Calculated properties

At the PBEsol level, the (010) facet of PtSr₂Zn (space group Amm2, no. 38) (d_slab = 6.7 Å) (remark: doubtful) shows a N(E) within ~0.2 eV of EF of 0.534 states/eV per atom.